Zr-Ti-Nb compound ZrTi3Nb [No. 12] by r2SCAN → N(EF) 1.34 per eV per atom
europium platinum indium silicide (EuPt2InSi) [No. 129] by r2SCAN → volume 19.9 Å^3/atom
Sr6Au2NS [P21/c] by r2SCAN+rVV10 → N(EF) 0.63 per eV per atom
lanthanum rhodium arsenide (LaRh4As3) [No. 123] by r2SCAN → volume 17.8 Å^3/atom
C15H14O4S [No. 2] by r2SCAN+rVV10 → a-axis hole mass mh,a 1.3 m0
Na2(HF2)F2 [No. 10] by r2SCAN → me* (DOS) 7.3 m0, effective conduction band density of states (300 K) 4.9e+20 cm⁻³, effective mass (holes) 14 m0, density-of-states mass md* for holes 11 m0, effective DOS Nv (T = 300 K) 9.7e+20 cm⁻³, ΔE to next VB (same spin) 0.00 eV
Gd4ON3 [No. 65] by r2SCAN → formation energy -2.16 eV/atom
praseodymium magnesium iridium oxide (Pr2MgIrO6) [No. 14] by r2SCAN → closest Ir–O contact distance 1.99 Å, closest Mg–O contact distance 2.04 Å, closest Pr–O contact distance 2.40 Å
cesium neptunium chloride (CsNpCl6) [No. 166] by r2SCAN+rVV10 → mh* (ab plane) 40 m0, hole effective mass along the c axis 32 m0
C10H8Cl2N2OPb [No. 5] by r2SCAN+rVV10 → density-of-states mass md* for holes 13 m0, effective DOS Nv (T = 300 K) 1.1e+21 cm⁻³, energy offset between the first and second valence bands 0.10 eV
cesium magnesium hydride (CsMgH3) [No. 166] by r2SCAN → shear modulus 20.2 GPa, E-modulus 47.7 GPa, ν 0.18, mass density 3.20 g/cc, bulk modulus (K) 25.0 GPa, universal anisotropy 0.32
Ta-V-Mo compound TaV14Mo [No. 65] by r2SCAN → Ta 5d partial density of states at the Fermi level per eV per Ta atom 0.79, V 3d partial density of states at the Fermi level per eV per V atom 1.16, Mo 4d partial density of states at the Fermi level per eV per Mo atom 0.52
Sr5GeSb2 [No. 62] by r2SCAN+rVV10 → slope of Eg versus pressure -48.3 meV/GPa, computed derivative of the band gap with respect to ln V 1.39 eV, computed V(∂Eg^dir/∂V) 1.39 eV, bulk modulus (K) 28.8 GPa
La-Pd-Pt-In compound LaPdPtIn [No. 160] by r2SCAN → formation energy -0.93 eV/atom
SnSbF5 [No. 57], 121Sb nuclear gamma resonance (NGR) spectrum by r2SCAN+rVV10 → Sb isomer shift δ (vs. InSb) -6.66 mm/s, Sb quadrupole interaction eQV_zz 14.80 mm/s, Sb-site Vzz -33.8 ×10²¹ V/m², asymmetry parameter of the electric field gradient at Sb 0.04
LaRu2CP [No. 63] by r2SCAN → Bader partial charge averaged over La sites 1.64 e, Bader partial charge averaged over Ru sites 0.04 e, Bader partial charge averaged over C sites -1.06 e, Bader partial charge averaged over P sites -0.65 e